Computed values

Ge3Si5 in Cm, +3% uniaxial strain along [100] / DFT (PBEsol) / lattice constant a: 13.31 Å / lattice constant b: 3.889 Å / lattice constant c: 6.712 Å / density: 3.484 g/cm³ / mean distance to the nearest neighbour: 2.376 Å / shortest distance from Si to its first shell of neighbours: 2.352 Å